When the reaction [C4H4N]* + MoCl5 → Cl* + [C4H4N]MoCl4 at a full inhibitor layer of pyrrole (bound by pyrrole + OH* → C4H4N* + H2O; 2.7 per nm²), less one molecule per cell, on amorphous Al2O3 surface with an OH density of 7.2 nm⁻² (1.11 nm² cell) is calculated with HSE06-D3(BJ)//r²SCAN+rVV10 (remark: not checked against measurements; in the adsorbed product the ligand only bridges to the surface; one patch of a glass that a learned potential made; the slab has a lower form), the reaction energy (from the separated reactants to the adsorbed products) is -1.28 eV.
When the vacancy-H pair (V_{Be}–H_{i}) in wurtzite BeO (space group #186) (in its lowest form at each charge) is calculated with DD-r²SCAN (remark: not checked against measurements), the lowest principal value of the elastic dipole (positive if it expands the crystal) (charge +1, Fermi level at the valence band top) is 2.1 eV, the middle principal value of the elastic dipole (positive if it expands the crystal) (charge +1, Fermi level at the valence band top) is 3.9 eV and the highest principal value of the elastic dipole (positive if it expands the crystal) (charge +1, Fermi level at the valence band top) is 10.6 eV.
When monoclinic (P21/c) Hf0.5Zr0.5O2 with Y on 6.25% of the cation sites, compensating vacancies on 1.56% of the O sites and uncompensated vacancies on 1.56% of the O sites (stress-free, one quasi-random Hf15Zr15Y2O62 cell) is calculated with r²SCAN+rVV10, the monoclinic angle is 99.1 degrees and the volume per cation site is 35.04 Å³.
When a neutral Sn atom on Si's site in (2×1) phase of H-capped Si(001) (2.36 nm² cell) is calculated with r²SCAN+rVV10 (remark: its k-points omit Γ, so the gap may be too wide), the highest occupied level of the slab (with Sn in the top atomic layer, relative to vacuum) is -5.01 eV, the lowest unoccupied level of the slab (with Sn in the top atomic layer, relative to vacuum) is -3.65 eV, the highest occupied level of the slab (with Sn in the second atomic layer, relative to vacuum) is -5.01 eV and the lowest unoccupied level of the slab (with Sn in the second atomic layer, relative to vacuum) is -3.65 eV.
When the Ag–vacancy pair (Ag_{Au}–V_{Au}) in fcc Au (in the lowest form on its migration path) is calculated with r2SCAN meta-GGA (remark: a rival form or path lies close; the same calculation in PBEsol missed its lab check), the relaxation volume is -8.2 Å³.
When an MFM capacitor at V = 0 (film: Pca21 Hf0.5Zr0.5O2 (111), both electrodes: Ru (0001)) (6 cation planes thick, ordered alloy, hcp Ru strained to fit the film, abrupt single-domain model, polarization counted from cubic fluorite, with 1/2 F added for each outermost cation at its top interface, polarized away from the top interface) is calculated with PBEsol on r²SCAN+rVV10 geometries (remark: not checked against measurements), the shift of the top interface's electron barrier from the stoichiometric interface's is -0.03 eV.
We ran rev-vdW-DF2//r²SCAN+rVV10 on the etch step (*O)3SiBr + HF(g) + H2O(g) → (*O)2SiBrF + *OH + H2O(g) (HF breaking the Si-O back bond, with H2O as the proton's relay) on α-cristobalite SiO2(101) with 4.9 single silanols per nm² (1.63 nm² cell) (remark: not checked against measurements; a better way to the gas may need less) and found that its desorption energy of the gaseous product is 0.70 eV.
When an O atom (bonded to 1 In and 3 Zn at 1.96 to 2.22 Å) in melt-quenched amorphous InGaZnO4 (quench rate 270 K/ps) (defect-free, quenched sample 6) is calculated with HSE06 on r²SCAN geometries (remark: such values missed their lab check; a learned potential made the glass; the sign means little, as η is near 1), the quadrupole coupling C_Q of ¹⁷O is -3.64 MHz.
When the tetragonal (P42/nmc) phase of ZrO2 doped with Sc on 6.25% of cation sites, with 1.56% of the O sites vacant for charge compensation (clamped to the polar phase's (111) plane at +1% biaxial strain, in its own lowest orientation, one quasi-random Zr30Sc2O63 cell) is calculated with DFT (PBEsol) (remark: not checked against measurements), the mean optical permittivity is 5.50.
When non-resonant production of the Fe⁺/S⁻ ion pair by electron impact on gaseous FeS is calculated with ωB97M-V//ωB97X-D3(BJ) (remark: not checked against measurements; a ground state's spin is unsure), the thermochemical threshold energy at 0 K is 8.96 eV.
When a Zn atom (bonded to 4 O at 1.95 to 2.06 Å) in a-Ga-Zn-O (cation ratio Ga:Zn = 1:5) (defect-free, quenched sample 1) is calculated with LAK on r²SCAN geometries (remark: such values missed their lab check; a learned potential made the glass), the quadrupole coupling C_Q of ⁶⁷Zn is 15.9 MHz.
We ran RPBE on the Σ43 (335)[1-10] symmetric tilt grain boundary in fcc Al (remark: not checked against measurements) and found that its work of separation is 1.28 J/m².
We ran r2SCAN meta-GGA on an O atom (bonded to 2 In and 1 Ga; 3.14 Å from the defect) at interstitial H (charge -1; as H on metal; nearest metals Zn at 1.6 Å, Zn at 1.7 Å, Ga at 3.1 Å, In at 3.3 Å and In at 3.3 Å) in a-In–Ga–Zn–O with cation ratio In:Ga:Zn = 3:1:2 (remark: not checked against measurements; a learned potential made the glass; usually not the lowest form at this charge; without the cell's charged background, about 0.2 eV higher per unit of positive charge; with the core hole its sign may differ) and found that its initial-state O 1s binding-energy shift (relative to its element's mean in the defect-free film) is -0.25 eV and its initial-state O 1s binding-energy shift (relative to the same atom without the defect) is 0.05 eV.
When the reaction HfCp(OMe)3 → C8H13HfO3* + H* (by C-H scission; HfCp(OMe)3 = (cyclopentadienyl)trimethoxohafnium) at a full inhibitor layer of bis(dimethylamino)dimethylsilane (bound by SiMe2(NMe2)2 → SiC4H12N* + C2H6N*; 1.3 per nm²) on bare W(110) surface (1.48 nm² cell, gas at 10 Pa) is calculated with transition-state theory on rev-vdW-DF2//r²SCAN+rVV10 (remark: not checked against measurements; with estimated vibrations), the Arrhenius activation energy of the reaction from the adsorbed state (250 °C) is 1.14 eV, the log10 of the rate constant of the reaction from the adsorbed state in s⁻¹ (250 °C) is -3.9, the log10 of the reverse rate constant in s⁻¹ (250 °C) is 6.4 and the log10 of the reaction probability per collision (250 °C) is -18.3.
We ran r²SCAN on r²SCAN+rVV10 geometries on a free-standing (001) film of 6 cation layers cut from polar orthorhombic (Pca21) ZrO2 (polar axis c, at +1.5% biaxial strain, with 1 × (OH⁻ added on the positive face and H⁺ added on the negative face) per 27 Å² cell) (remark: not checked against measurements; rough, as the bare film leaves this phase) and found that its energy change from the bare film (per pair of charges put on the faces, taking up H2O, negative if favorable) is -1.073 eV.
We ran RPBE//rev-vdW-DF2 on the reaction Ta(CH3)(NH3)Cl2* → Ta(NH3)Cl2* + CH3* on N-terminated ε-TaN(10-11) (remark: this method puts whole depositions too far uphill) and found that its reaction energy (each species adsorbed separately) is -0.76 eV.
When rutile TiO2 ((100) film at +3% biaxial strain, space group Pnn2, the ideal rutile cell's axes) is calculated with DFT-LDA (remark: not checked against measurements), the lattice constant a is 4.395 Å, the lattice constant b is 4.688 Å, the lattice constant c is 3.007 Å and the volume per formula unit is 30.97 Å³.
When a TiO2/GeO2 superlattice (rutile phase, (100) stacking) (3 and 3 cation planes in turn, stress-free, space group P2/m, the ideal rutile cell's axes) is calculated with DFT (PBEsol) (remark: the same calculation in PBEsol on the r2SCAN+rVV10 structure missed its lab check), the optical permittivity along a is 5.55, the optical permittivity along b is 5.71 and the optical permittivity along c is 6.82.
When a shorted capacitor of polar (Pca21) Hf0.5Zr0.5O2 (001) between W(110) electrodes (8 cation planes thick, ordered alloy, bcc W strained to fit the film, abrupt single-domain model, polarization counted from cubic fluorite, with La in place of all the outermost cations and 1/2 O removed for each outermost cation at its top interface) is calculated with PBEsol on r²SCAN+rVV10 geometries (remark: not checked against measurements; such voltages were far off in lab checks, mostly with the wrong sign), the built-in voltage (top electron barrier minus bottom, at zero displacement field) is 0.21 V.
When the polar Pca2₁ phase of HfO2 with 12.5 cat.% Al and 12.5 cat.% Ta (stress-free, one quasi-random Hf24Al4Ta4O64 cell, single domain, axis 1 the long one and 3 along the polarization as counted from fluorite) is calculated with r²SCAN+rVV10 (remark: not checked against measurements), the elastic constant C11 is 210 GPa, the elastic constant C22 is 373 GPa, the elastic constant C33 is 353 GPa, the elastic constant C23 is 111 GPa, the elastic constant C13 is 28 GPa and the elastic constant C12 is 79 GPa.
We ran HSE06 on r²SCAN geometries on 1.5×10²¹ cm⁻³ Sb-doped Si3Ge (P-4m2 host, Si-site dopant fraction 4.17%) (ordered alloy, periodic array of neutral dopants, site beside 2 Si and 2 Ge, at the undoped r2SCAN lattice, site symmetry mm2, no spin-orbit coupling) (remark: this method missed its lab check; another form is close in energy, and other methods may prefer it) and found that its optical effective mass (undoped host with as many electrons in rigid bands) is 0.446 m_e and its unscreened plasma energy (undoped host with as many electrons in rigid bands) is 2.16 eV.
We ran transition-state theory on r²SCAN+rVV10 on the reaction [C2H3O2]* + Hf(NEtMe)4 → NEtMe* + [C2H3O2]Hf(NEtMe)3* (Hf(NEtMe)4 = tetrakis(ethylmethylamido)hafnium) at a full inhibitor layer of acetic acid (bound by AcOH → C2H3O2* + ½ H2; 7.6 per nm²), less one molecule per cell, on bare Ru(0001) (1.57 nm² cell, gas at 10 Pa) (remark: not checked against measurements; from a constrained structure, not a true saddle; the final products' energy is unknown; with estimated vibrations) and found that its log10 of the net rate per site in s⁻¹, ignoring competing reactions (150 °C) is -30.6, its log10 of the net rate per site in s⁻¹, ignoring competing reactions (250 °C) is -26.1 and its log10 of the net rate per site in s⁻¹, ignoring competing reactions (350 °C) is -23.0.
When monoclinic (P21/c) ZrO2 with La on 12.5% of cation sites and F on 6.25% of anion sites (stress-free, one quasi-random Zr28La4O60F4 cell) is calculated with r2SCAN meta-GGA (remark: not checked against measurements), the shortest edge of the pseudocubic cell is 5.258 Å, the middle edge of the pseudocubic cell is 5.263 Å and the longest edge of the pseudocubic cell is 5.423 Å.
We ran r²SCAN+rVV10 on the reaction H(surface) + 1/2 I2(g) → I(surface) + 1/2 H2(g) on Si(111) with one H on every top Si atom after H→I exchange of 0.9 per nm² (1.15 nm² cell) (remark: this method missed its lab check on metals) and found that its mean reaction energy (from zero up to this coverage) is -1.05 eV.
When PH3/Cl/Si0.5Ge0.5(100)-(2×1) with 1 ML Cl, i.e. one Cl per surface dimer atom (coverage 0.82 per nm², intact) is calculated with r²SCAN+rVV10 (remark: one random arrangement of the alloy), the deformation energy of the surface is 0.00 eV, the deformation energy of the adsorbate is 0.00 eV, the interaction energy of the deformed adsorbate and surface is -0.15 eV, the nonlocal dispersion term of the adsorption energy is -0.10 eV, the zero-point energy change on adsorption is 0.03 eV and the highest harmonic wavenumber of the adsorbate is 2413 cm-1.
We ran r²SCAN+rVV10 on a free-standing (10-10) film of 6 cation layers cut from wurtzite (P63mc) AlN (2×1 cell, with 1 H2O taken up on each face per 31 Å² cell) (remark: not checked against measurements; sensitive to the arrangement of H; the k-mesh can miss a band edge) and found that its electron affinity (from the bulk band edge, mean of both faces) is -0.17 eV.
We ran r²SCAN+rVV10 on the reaction In(CH3)3(g) + H* → In(CH3)2* + CH4(g) (exchange with a surface group; the molecule's C atom bonds to the surface group's H atom, and the rest of the molecule stays on the surface) at a surface P atom on H-covered InP(001)-2×2 (one H on each dimer, 1.39 nm² cell) (remark: not checked against measurements; includes a rearrangement after desorption) and found that its desorption energy of the gaseous product is -0.42 eV.
We ran B2GP-PLYP-D3(BJ)//ωB97X-D3(BJ) on the gas-phase dissociative ionization e⁻ + GeMe3(OPh) → GeMe3 + OPh⁺ + 2 e⁻ (remark: not checked against measurements) and found that its thermochemical threshold energy at 0 K is 12.00 eV.
We ran r²SCAN with semicore states on an In atom (bonded to 6 O at 2.17 to 2.38 Å) in a-In–Ga–Zn–O with cation ratio In:Ga:Zn = 5:1:6 (defect-free, quenched sample 1) (remark: such values missed their lab check, which had only other elements; a learned potential made the glass) and found that its quadrupole coupling C_Q of ¹¹⁵In is -184 MHz.
When SiClF* → SiCl* + F* on the Si/Ti-terminated C54-TiSi2(131) surface (lattice parameters a < b < c) is calculated with optB88-vdW//rev-vdW-DF2 (remark: not checked against measurements), the reaction energy (each species adsorbed separately) is -0.29 eV.
When the reaction MoF6 → MoF5* + F* (opening one of the surface's Si-N bonds) on amorphous Si3N4 slab terminated by F (4.3 per nm²) and NH (4.3 per nm²) (1.16 nm² cell) is calculated with rev-vdW-DF2//r²SCAN+rVV10 (remark: not checked against measurements; its edge-sharing tetrahedra may be unusually reactive; one patch of a glass that a learned potential made; the slab has a lower form), the reaction energy (from the separated reactants to the adsorbed products) is -0.93 eV.
We ran r²SCAN+rVV10 on indium-doped wurtzite Ga0.75Sc0.25N (4.17% of cation sites) (stress-free, one quasi-random Ga34Sc12In2N48 cell) and found that its density is 5.424 g/cm³, its effective polar phonon frequency (perpendicular to c) is 538 cm-1 and its effective polar phonon frequency (along c) is 478 cm-1.